First-principles data

AgMg2InS4 (I-42m), Co on Mg's site
functional: r²SCAN with HSE06 band edges
spectral width of the emission at T = 300 K (e⁻ capture, initial q = +1): 0.28 eV

orthorhombic SiP (Cmc21), Si vacancy, site 4a at 0 0.2 0.44
functional: r²SCAN+rVV10 with HSE06 band edges
remark: further charges may be stable
luminescence band width at 300 K for capture of a hole by the defect with charge -1: 0.27 eV

SrMg3SiN4 (I4_1/a), V_Si defect
functional: r²SCAN with HSE06 band edges
spectral width of the emission at T = 300 K (e⁻ capture, initial q = -1): 0.47 eV

ilmenite-type ZnTiO3 (R-3), Fe_Zn defect
functional: r²SCAN with HSE06 band edges
remark: further charges may be stable
luminescence band width at 300 K for capture of a hole by the defect with charge 0: 0.55 eV